Computed values

Ba4LaMn3O12 (#166) by r2SCAN+U -> phonon free energy at 50 K 53 meV per atom, phonon free energy at 100 K 50 meV per atom, phonon free energy at 200 K 36 meV per atom, phonon free energy at 298 K 14 meV per atom, phonon free energy at 600 K -93 meV per atom, phonon free energy at 1000 K -291 meV per atom
CsCl-type CsBr by r2SCAN+rVV10 -> phonon free energy at 50 K 10 meV per atom, phonon free energy at 100 K -2 meV per atom, phonon free energy at 200 K -41 meV per atom, phonon free energy at 298 K -92 meV per atom, phonon free energy at 600 K -294 meV per atom, phonon free energy at 1000 K -622 meV per atom
NiPdF6 (#148) by r2SCAN+U -> phonon free energy at 50 K 58 meV per atom, phonon free energy at 100 K 57 meV per atom, phonon free energy at 200 K 47 meV per atom, phonon free energy at 298 K 29 meV per atom, phonon free energy at 600 K -64 meV per atom, phonon free energy at 1000 K -244 meV per atom
MgSb2Te4 (#166) by r2SCAN+rVV10 -> phonon free energy at 50 K 18 meV per atom, phonon free energy at 100 K 10 meV per atom, phonon free energy at 200 K -20 meV per atom, phonon free energy at 298 K -61 meV per atom, phonon free energy at 600 K -233 meV per atom, phonon free energy at 1000 K -521 meV per atom